Simulation summary

Cu_Zr in a-Zr₆₁Ni₃₉, site-averaged by DFT-r2SCAN (remark: not checked against measurements; a learned potential made the glass; only 1 site gave a value; sites were chosen for an easy hop of the host's atom) -> migration energy for exchange with a neighbouring Zr vacancy 0.87 eV